DFT results

r2SCAN+U gives CrVO4-type VPO4 (Cmcm) an electric field gradient (EFG) V_zz at vanadium nuclei of 8.38 ×10²¹ V/m², an electric field gradient asymmetry η at the vanadium nucleus of 0.34, a modulus of the vanadium nuclear quadrupole coupling e²Qq/h of 10.5 MHz, a highest nuclear quadrupole resonance frequency of vanadium of 2.23 MHz, an electric field gradient (EFG) V_zz at phosphorus nuclei of -1.06 ×10²¹ V/m² and an electric field gradient asymmetry η at the phosphorus nucleus of 0.98.